| crystal | space group | case | method | longest distance from Li to its first shell of neighbours [Å] | strain normal to the (010) plane [%] |
|---|---|---|---|---|---|
| NaLiCu$_2$O$_4$ | P$\bar{1}$ | +1% biaxial strain in the (010) plane | PBE | 2.438 | -0.724 |
| lithium gallium oxide | Pna2$_1$ | +1% biaxial strain in the (010) plane | PBE | 2.027 | -0.784 |